{"compound": "HfTiZn6", "space_group": "#187", "method": "DFT-r2SCAN", "principal component of the electric field gradient at the hafnium site [×10²¹ V/m²]": 12.1, "ηQ(Hf)": 0.00, "magnitude of e²qQ/h at the Hf site [MHz]": 986, "highest pure quadrupole resonance frequency of hafnium [MHz]": 211, "principal component of the electric field gradient at the titanium site [×10²¹ V/m²]": 1.39, "ηQ(Ti)": 0.00}
{"compound": "Ca5AgAl2", "space_group": "#140", "method": "DFT-r2SCAN", "volume per atom [Å³ per atom]": 31}
{"compound": "BaMoOF4", "space_group": "Pbcm", "method": "r²SCAN+U", "net magnetization [T]": 0.22}
{"compound": "Nb2RhIr3", "space_group": "#65", "method": "DFT-r2SCAN", "mean Bader charge on niobium atoms [e]": 1.51, "mean Bader charge on rhodium atoms [e]": -0.34, "mean Bader charge on iridium atoms [e]": -0.89}
{"compound": "Sc2CuAl9", "space_group": "#123", "method": "DFT-r2SCAN", "elastic constant C11 [GPa]": 165, "elastic constant C12 [GPa]": 62.1, "elastic constant C13 [GPa]": 61.4, "elastic constant C33 [GPa]": 159, "elastic constant C44 [GPa]": 66.4, "elastic constant C66 [GPa]": 66.5}
{"compound": "Ag2HgSnTe2S2", "space_group": "#42", "method": "r²SCAN+rVV10", "ε″ (interband, 3 eV)": 5.1, "ε″ (interband, 5 eV)": 7.1}
{"compound": "MgZrAu2", "space_group": "#123", "method": "DFT-r2SCAN", "net magnetization [T]": 0.11, "degree of spin polarisation at the Fermi energy [%]": 23}
{"compound": "Ce4TiO4Se4", "space_group": "#12", "method": "DFT-r2SCAN", "Ce 5d partial density of states at the Fermi level per eV per Ce atom": 0.027, "Ce 4f partial density of states at the Fermi level per eV per Ce atom": 2.28, "Ti 3d partial density of states at the Fermi level per eV per Ti atom": 0.54, "O 2p partial density of states at the Fermi level per eV per O atom": 0.017, "Se 4p partial density of states at the Fermi level per eV per Se atom": 0.063}
{"compound": "NaAg2MnCl6", "space_group": "#1", "method": "r²SCAN+U", "formation energy per atom [eV atom⁻¹]": -1.2}
{"compound": "YCu2Te3", "space_group": "C2/m", "method": "r²SCAN+rVV10", "bulk modulus K [GPa]": 38}
{"compound": "C13H12N2O2", "space_group": "#4", "method": "r²SCAN+rVV10", "formation energy per atom [eV atom⁻¹]": -0.1}
{"compound": "Zr6Co2Sn", "space_group": "#71", "method": "DFT-r2SCAN", "total spin moment (SOC included) [μB per formula unit]": 1.88}
{"compound": "La2CoNi3Sb4", "space_group": "#115", "method": "DFT-r2SCAN", "formation energy per atom [eV atom⁻¹]": -0.7}
{"compound": "SrAg2SnSe3S", "space_group": "#1", "method": "r²SCAN+rVV10", "elastic constant C45 [GPa]": 2.4, "elastic constant C46 [GPa]": -1.3, "elastic constant C56 [GPa]": 0.8}
{"compound": "C16H16N2O2S", "space_group": "#2", "method": "r²SCAN+rVV10 shifted to the HSE06 gap", "n (λ = 589 nm, E at 43° to b)": 1.59, "principal refractive index at 589 nm (axis inclined 44° to c)": 2.04, "principal refractive index at 589 nm (38° from a)": 2.12}
{"compound": "C7H7BrN2O", "space_group": "P-1", "method": "r²SCAN+rVV10", "C 2p orbital occupancy per atom": 2.6, "normalized first moment of the occupied C 2p projected density of states about the VBM [eV]": -5.59, "H 1s orbital occupancy per atom": 0.6, "normalized first moment of the occupied H 1s projected density of states about the VBM [eV]": -6.17, "O 2p orbital occupancy per atom": 4.6, "normalized first moment of the occupied O 2p projected density of states about the VBM [eV]": -3.49}
{"compound": "Pt3Bi4Te2", "space_group": "#157", "method": "r²SCAN+rVV10", "volume per atom [Å³ per atom]": 26}
{"compound": "C15H12N4O", "space_group": "P-1", "method": "r²SCAN+rVV10", "principal component of the electric field gradient at the oxygen site [×10²¹ V/m²]": 16.6, "ηQ(O)": 0.55, "magnitude of e²qQ/h at the O site [MHz]": 10.3, "highest pure quadrupole resonance frequency of oxygen [MHz]": 2.93}
{"compound": "KBa2PaS5", "space_group": "#71", "method": "r²SCAN+rVV10 shifted to the HSE06 gap", "calculated blueshift of the absorption onset from the bandgap [eV]": 0.25, "threshold energy for direct absorption of 10 per micrometer [eV]": 3.12, "direct absorption coefficient at 589 nm [per μm]": 0.00, "limiting efficiency of a 0.5-micrometre-thick solar cell based on the direct absorption spectrum [%]": 7.7}
{"compound": "CsCuFe2Cl8", "space_group": "#12", "method": "r²SCAN+U+rVV10", "volume per atom [Å³ per atom]": 28}
{"compound": "Mg3Pd2In4", "space_group": "C2/m", "method": "DFT-r2SCAN", "Pd 4d orbital occupancy per atom": 9.4, "occupied Pd 4d band centre relative to EF [eV]": -3.42, "In 5s orbital occupancy per atom": 1.3, "occupied In 5s band centre relative to EF [eV]": -5.64, "In 5p orbital occupancy per atom": 2.4, "occupied In 5p band centre relative to EF [eV]": -2.84}
{"compound": "Ca2PtAu", "space_group": "#225", "method": "DFT-r2SCAN", "Pt 5d orbital occupancy per atom": 9.5, "occupied Pt 5d band centre relative to EF [eV]": -2.79, "Au 5d orbital occupancy per atom": 9.8, "occupied Au 5d band centre relative to EF [eV]": -4.94}
{"compound": "HfNbBi", "space_group": "C2/m", "method": "DFT-r2SCAN", "ωp [eV]": 3.42, "vF,rms [×10⁵ m/s]": 3.82, "ρλ [×10⁻¹⁶ Ω m²]": 18.6, "minimum plasma energy ħω_p [eV]": 2.07, "maximum Drude plasma frequency [eV]": 4.61, "best-axis ρλ [×10⁻¹⁶ Ω m²]": 10.6}
{"compound": "Mg2Cu2Zn", "space_group": "Immm", "method": "DFT-r2SCAN", "L*": 88, "colour parameter a*": 7, "b* value": 1, "C*": 7}